Simulation summary

At the r²SCAN with HSE06 band edges level, C vacancy in Al3BC3 (P63cm) (site 6c at 0.33 0 0.02) (remark: further charges may be stable) shows an E_ZPL (hole capture, initial charge +1) of 1.30 eV, an E_rel (h⁺ capture at q = +1) of 0.31 eV, a ⟨ħω⟩ (h⁺ capture, initial q = +1) of 78 meV, a S (Huang–Rhys, lower bound) for h⁺ capture at q = +1 of 4.0, a crossing-point barrier for nonradiative multiphonon hole capture by the center in charge state +1 of 0.80 eV and a vertical emission energy for radiative hole capture by the +1 state of 0.99 eV.

At the r²SCAN+rVV10 with HSE06 band edges level, Cl on O's site in C16H6O8Pb2 (C2/m) (site 8j at 0.2 0.19 0.79) shows an E_ZPL (hole capture, initial charge 0) of 2.08 eV, an E_rel (h⁺ capture at q = 0) of 0.51 eV, a ⟨ħω⟩ (h⁺ capture, initial q = 0) of 114 meV, a crossing-point barrier for nonradiative multiphonon hole capture by the center in charge state 0 of 1.21 eV, a vertical emission energy for radiative hole capture by the 0 state of 1.57 eV and a PL band width W(300 K) for hole capture by the 0 state of 0.58 eV.

According to r²SCAN+rVV10 with HSE06 band edges, a selenium interstitial in Mg2 Se1 Te1 (Cm, no. 8) has an E_ZPL (hole capture, initial charge -1) of 2.22 eV, an E_rel (h⁺ capture at q = -1) of 1.07 eV, a vertical emission energy for radiative hole capture by the -1 state of 1.15 eV and a PL band width W(300 K) for hole capture by the -1 state of 0.56 eV.

According to r²SCAN+rVV10 with HSE06 band edges, a boron antisite on the selenium site in B2 Ba1 Se4 (Cccm, no. 66) (Wyckoff position 8l (0.25, 0.89, 0)) (remark: further charges may be stable) has an E_ZPL (hole capture, initial charge 0) of 1.66 eV, an E_rel (h⁺ capture at q = 0) of 0.66 eV, a ⟨ħω⟩ (h⁺ capture, initial q = 0) of 36 meV, a crossing-point barrier for nonradiative multiphonon hole capture by the center in charge state 0 of 0.37 eV, a vertical emission energy for radiative hole capture by the 0 state of 0.99 eV and a PL band width W(300 K) for hole capture by the 0 state of 0.47 eV.

At the r²SCAN with HSE06 band edges level, an oxygen monovacancy in F2 Ge2 Ho3 Li1 O8 (C2/c, no. 15) (8f site, fractional coordinates 0.23, 0.41, 0.67) (remark: further charges may be stable) shows an E_ZPL (hole capture, initial charge +1) of 3.20 eV, an E_rel (h⁺ capture at q = +1) of 2.21 eV, a ⟨ħω⟩ (h⁺ capture, initial q = +1) of 40 meV, a S (Huang–Rhys, lower bound) for h⁺ capture at q = +1 of 55.0, a crossing-point barrier for nonradiative multiphonon hole capture by the center in charge state +1 of 0.11 eV and a vertical emission energy for radiative hole capture by the +1 state of 0.99 eV.

According to r²SCAN with HSE06 band edges, Y vacancy in Y3InO6 (R-3) has a zero-phonon transition energy for electron capture by the q = -2 defect of 2.91 eV, a relaxation energy for electron capture in charge state -2 of 1.16 eV, an average phonon energy for electron capture in charge state -2 of 49 meV, a lower bound to the Huang-Rhys S factor for electron capture at a centre in charge state -2 of 23.4, a classical activation energy for non-radiative electron capture by a centre of charge -2 of 0.66 eV and an emission peak energy for radiative electron capture in charge state -2 of 1.75 eV.

At the r²SCAN with HSE06 band edges level, an oxygen interstitial in brownmillerite Ba₂In₂O₅ (remark: further charges may be stable) shows a zero-phonon transition energy for electron capture by the q = -1 defect of 1.18 eV, a relaxation energy for electron capture in charge state -1 of 0.98 eV, an average phonon energy for electron capture in charge state -1 of 41 meV, a lower bound to the Huang-Rhys S factor for electron capture at a centre in charge state -1 of 24.2 and a classical activation energy for non-radiative electron capture by a centre of charge -1 of 0.01 eV.

According to r²SCAN with HSE06 band edges, a potassium monovacancy in K1 La1 Na1 Nb1 O5 (P4/nmm, no. 129) (remark: further charges may be stable) has a zero-phonon transition energy for electron capture by the q = 0 defect of 3.82 eV, a relaxation energy for electron capture in charge state 0 of 1.67 eV, an average phonon energy for electron capture in charge state 0 of 49 meV, a lower bound to the Huang-Rhys S factor for electron capture at a centre in charge state 0 of 34.3, a classical activation energy for non-radiative electron capture by a centre of charge 0 of 0.69 eV and an emission peak energy for radiative electron capture in charge state 0 of 2.14 eV.